Simulation summary

CsVBr6 in C2/m by r2SCAN (remark: without LO-TO splitting) => highest-frequency Γ mode without LO–TO splitting 228 cm⁻¹